Compound	Case	Method	Remark	q_Bader(reacting As) at the TS [e]	q_Bader(reacting In) at the TS [e]	q_Bader(reacting C) at the TS [e]	q_Bader(reacting F) at the TS [e]
unpassivated In₀.₅Ga₀.₅As(110) surface	etch step COF2(g) → COF (on 1 As) + F (on 1 In) (COF2 breaking its C-F bond), cell area 1.46 nm²	r²SCAN+rVV10	the alloy is an ordered stand-in; the saddle covers only a later part of the step; charges from the smooth valence density	-0.31	0.92	1.63	-0.66